First-principles data

Compound  Space group  System  Theory  E_vac − E_VBM [eV]
As2Ga2In3Sb3  #160  (11-20)-oriented surface, 4.4-Å-thick slab  HISS  5.54